Simulation summary

Task: estimate the RPBE//r²SCAN+rVV10 result for the reaction O-H* + O-Hf(OH)3* → (O)2Hf(OH)2* + H2O (condensation; following O-H* + HfCl4 → O-HfCl3* + HCl and then O-HfCl3* + H2O → O-HfCl2(OH)* + HCl and then O-HfCl2(OH)* + H2O → O-HfCl(OH)2* + HCl and then O-HfCl(OH)2* + H2O → O-Hf(OH)3* + HCl; the grafted Hf is bonded to two O and one OH of the surface) on hydroxylated m-HfO2(-111) with 2.3 terminal and 2.3 bridging OH groups per nm² (1.31 nm² cell) (remark: not checked against measurements).
Answer: reaction energy (to the separated products) 0.94 eV, reaction energy (to the adsorbed products, before desorption) 0.47 eV and desorption energy of the gaseous product 0.47 eV

Task: estimate the PBEsol result for a rutile cell of 8 TiO2 formula units with 2 Ti replaced with Al and 1 O atom removed (lowest arrangement found, (001) film clamped to the lattice of RuO2, space group Cm, the ideal rutile cell's axes a ≤ b, single domain at 0 K and fixed strain) (remark: the same calculation in r2SCAN+rVV10 missed its lab check; undoped rutile TiO2 comes out much too soft).
Answer: permittivity between fields of ±1 MV/cm (normal to the film) 71.0, polarization induced by 1 MV/cm (normal to the film, in the stiffer sense) 5.83 μC/cm² and energy density stored at 1 MV/cm (normal to the film, in the stiffer sense) 2.80 J/cm³

Q: What does RPBE-D3//r²SCAN+rVV10 give for SiH4 on dehydrated amorphous SiO2 with strained, exposed Si and 1.4 free OH/nm² (coverage 0.69 per nm², reacted: split into SiH3 (on O) and H (on Si), 1 Si-H bond opened) (remark: the same calculation in r2SCAN+rVV10 missed its lab check; one small patch, and a learned potential made the glass; the surface is metastable, as it has a lower form; other products may be lower)?
A: The reactive adsorption energy from the gas (negative if exothermic) is -1.40 eV.

Q: What does B2GP-PLYP-D3(BJ)//ωB97X-D3(BJ) give for bond scission in a free LaO(OH) molecule to form LaO and OH (remark: not checked against measurements)?
A: The bond dissociation energy at 0 K is 4.67 eV.

Task: estimate the LAK on r²SCAN geometries result for a Zn atom (bonded to 4 O; 3.46 Å from the defect) at an O vacancy holding one H (charge -1; as H on metal; the missing O was bonded to 2 In, 1 Ga and 1 Zn; nearest metals In at 2.1 Å, Ga at 2.1 Å, Zn at 2.2 Å, In at 2.3 Å and Zn at 3.3 Å) in amorphous InGaZnO4 (remark: such values missed their lab check; a learned potential made the glass; it may ionize in a larger cell; metals trap two of the electrons, and in HSE06 such forms are almost never as stable as charge +1).
Answer: quadrupole coupling C_Q of ⁶⁷Zn 20.2 MHz

Task: estimate the PBEsol + Landauer transport result for Cl at the [1-10]-tilt Σ3 (111) symmetric grain boundary in bcc Mo (substituting for Mo, 1.45 solute atoms per nm²) (remark: the same calculation in r2SCAN missed its lab check on pure metals' clean boundaries; may not be converged).
Answer: specific resistance added to the clean boundary's 0.068 fΩ m², specific resistance 0.841 fΩ m², mean electron reflection probability 51.3 % and Landauer conductance per area 0.6100 ×10¹⁵ S/m²

Q: What does PBEsol on rescaled r²SCAN geometries give for F trapped at a vacancy of Al in intermetallic NbAl3 (I4/mmm, #139) (the lowest of the inequivalent Al sites) (remark: not checked against measurements)?
A: The log10 of the vacancies per host atom needed to trap half of the F (100 °C) is -21.2, the log10 of the vacancies per host atom needed to trap half of the F (400 °C) is -12.1 and the log10 of the vacancies per host atom needed to trap half of the F (800 °C) is -7.9.

Task: estimate the rev-vdW-DF2 result for Al(CH3)3* on Al/Sc-terminated Al3Sc(111) precovered with 16.4 Al*/nm² (1.16 nm² cell) (remark: this method missed its lab check on clean surfaces; the surface itself rearranges; an adsorbed state may be short-lived).
Answer: adsorption energy (negative if bound) -1.15 eV and change in adsorption energy from the clean surface (positive if weaker) -0.07 eV